First-principles data

## polar orthorhombic (Pca21) HfO2 with Ca on 3.12% of the cation sites and Nb on 6.25% of the cation sites, stress-free, one quasi-random Hf29Nb2CaO64 cell, uniform polarization reversal with oxygen crossing the cation planes, through Pbcm
r2SCAN+rVV10 results
average volume per cation in the transition-state structure: 32.37 Å^3
theoretical bandgap energy (at the transition state): 3.68 eV

## Mg-substituted polar orthorhombic Hf₀.₅Zr₀.₅O₂ with Mg on 6.25% of cation sites and 3.12% of the O sites vacant to compensate it, (111) film under +2% biaxial strain, one quasirandom Hf₁₅Zr₁₅Mg₂O₆₂ supercell, lowest of the unconstrained polarization-reversal paths found, 32 f.u. reversed
r2SCAN+rVV10 results
average volume per cation in the transition-state structure: 33.90 Å^3
theoretical bandgap energy (at the transition state): 4.28 eV